{"compound": "Ta", "space_group": "Im-3m", "system": "interstitial Br, under 1 bar of Br2, if no compound forms", "method": "r²SCAN+rVV10 on rescaled r²SCAN geometries", "remark": "not checked against measurements", "log₁₀ ceq (dissolved Br atoms per host atom, T = 100 °C)": -53.6, "log₁₀ ceq (dissolved Br atoms per host atom, T = 400 °C)": -31.8, "log₁₀ ceq (dissolved Br atoms per host atom, T = 800 °C)": -21.6}
{"compound": "Ru2Al3", "space_group": "I4/mmm", "system": "point defect Br_i, at 1 bar Br2, assuming no compound formation", "method": "DFT (r2SCAN)", "remark": "not checked against measurements; the small cell strains the interstitial, raising its energy", "log₁₀ ceq (dissolved Br atoms per host atom, T = 100 °C)": -90.8, "log₁₀ ceq (dissolved Br atoms per host atom, T = 400 °C)": -52.8, "log₁₀ ceq (dissolved Br atoms per host atom, T = 800 °C)": -35.2}